r2SCAN meta-GGA gives a dilute O solute in LiTiTa3N5 (space group Cmcm) a heat of solution of O on N's site of -4.48 eV, a heat of solution of O on N's site at saturation of 0.55 eV and a change of volume by one atom of O on N's site of 0.5 Å³.